First-principles data

bare 2×1-reconstructed diamond(100), dimers symmetric, following oxygen adsorption to 15.8 × 10¹⁴ cm⁻², reaction H2O(g) → O(surface) + H2(g), lateral cell area of 1.01 nm²; rev-vdW-DF2//r²SCAN+rVV10 (remark: r2SCAN+rVV10 missed its lab check on metals; a rebuilt layer, which a real surface needn't reach; r2SCAN+rVV10's magnetism here may be an artefact); mean differential reaction energy over the range from zero to this coverage -0.50 eV
ML NbOCl$_{2}$ (structure type: NbOI$_{2}$), ε$_{biaxial}$ = -4%, optimised from a polar initial guess; GGA-PBEsol (remark: not checked against measurements; it has no polar well); valence band maximum with respect to the top-surface vacuum level -5.884 eV; conduction band minimum relative to the top vacuum level -5.290 eV
I transfer from adsorbed SiHI to the Ni/Si-terminated NiSi(010) surface (unit cell with b < a < c) to give SiH* and I*; optB88-vdW//rev-vdW-DF2 (remark: the same calculation in rev-vdW-DF2 missed its lab check); transition-state energy relative to the adsorbed reactant 0.18 eV
breakdown of CHC already adsorbed on Co/Si-terminated CoSi(100) into CH* and adsorbed C; harmonic transition-state theory on optB88-vdW//rev-vdW-DF2 (remark: the same calculation in rev-vdW-DF2 missed its lab check on barriers); base-10 logarithm of the forward reaction rate constant in s⁻¹ at 200 °C -3.5; base-10 logarithm of the forward reaction rate constant in s⁻¹ at 300 °C -0.7; base-10 logarithm of the forward reaction rate constant in s⁻¹ at 400 °C 1.3